amorphous HfO2 with 6.7 OH/nm², reaction O-H* + GaCl3 → O-GaCl2* + HCl at a full inhibitor layer of aniline (bound by aniline + OH* → C6H6N* + H2O; 4.2 per nm²), less one molecule per cell,, simulation cell cross-section 1.19 nm²
functional: rev-vdW-DF2//r2SCAN+rVV10
remark: not checked against measurements; one patch of a glass that a learned potential made
TS energy relative to separated reactants: -0.28 eV
Ea from the adsorbed state: 0.72 eV
transition-state destabilization by the inhibitor (positive if raised), inhibited minus uninhibited surface at their respective best sites: 0.63 eV
energy change of reaction from isolated reactants to adsorbed products: -0.74 eV
ΔE, separated reactants → separated products: -0.42 eV

bare Cu(111) slab, reaction [C4H9S]* + SiH3(NSi2H6) → NSi2H6* + [C4H9S]SiH3 at a full inhibitor layer of butanethiol (bound by BuSH → C4H9S* + ½ H2; 6.1 per nm²), less one molecule per cell,, simulation cell cross-section 1.48 nm²
functional: rev-vdW-DF2//r2SCAN+rVV10
remark: not checked against measurements; an unconfirmed saddle; other bonds change too
TS energy relative to separated reactants: 1.89 eV
Ea from the adsorbed state: 2.30 eV

TiN(100) (clean surface), inhibitor layer of 1,3-diisopropylimidazol-2-ylidene (bound by IiPr → C9H15N2* + ½ H2), simulation cell cross-section 1.78 nm²
functional: r2SCAN+rVV10
remark: this method missed its lab check on layers' densities and losses; its electronic state is in doubt
number of molecules per unit area at saturation (until sites run out or further molecules gain over 0.5 eV less than the first): 1.7 molecules per nm²

bare Ru(0001) slab, reaction HfCl4 → HfCl3* + Cl* at a full inhibitor layer of 1,3-diisopropylimidazol-2-ylidene (bound by IiPr → C9H15N2* + ½ H2; 1.9 per nm²), less one molecule per cell,, simulation cell cross-section 1.57 nm²
functional: r2SCAN+rVV10
Bader partial charge on the reacting Hf atom in the transition-state structure: 2.06 e
Bader partial charge on the reacting Cl atom in the transition-state structure: -0.54 e

amorphous SiO2 with 4.1 OH/nm², reaction C8H11O2Si* + H2O → C8H12O3Si + H* at a full inhibitor layer of trimethoxy(phenyl)silane (bound by SiPh(OMe)3 + H* → SiC8H11O2* + CH4O; 2.1 per nm²), simulation cell cross-section 1.45 nm²
functional: ωB97M-V//r2SCAN+rVV10
remark: r2SCAN+rVV10 missed its lab check on layers' densities and losses; a higher saddle may lie on the way; one patch of a glass that a learned potential made; the slab has a lower form
Ea from the adsorbed state: 1.74 eV
TS energy relative to separated reactants: 1.05 eV

bare W(110), reaction [C6H5FN]* + MoCl5 → Cl* + [C6H5FN]MoCl4* at a full inhibitor layer of FC6H4NH2 (bound by FC6H4NH2 → C6H5NF* + ½ H2; 2.7 per nm²), 1.48 nm² cell
functional: optB88-vdW//r2SCAN+rVV10
remark: not checked against measurements
energy change of reaction from isolated reactants to adsorbed products: -1.78 eV

bare amorphous Al2O3, tricarbonyl(trimethylenemethane)ruthenium adsorbed on a full inhibitor layer of aniline (bound by aniline → C6H6N* + H*; 2.7 per nm²), less one molecule per cell,, 1.11 nm² cell, gas at 10 Pa
functional: transition-state theory on optB88-vdW//r2SCAN+rVV10
remark: not checked against measurements; one patch of a glass that a learned potential made; with estimated vibrations
base-10 logarithm of the equilibrium fractional coverage of the intact adsorbate at 250 °C, without reactions: -3.0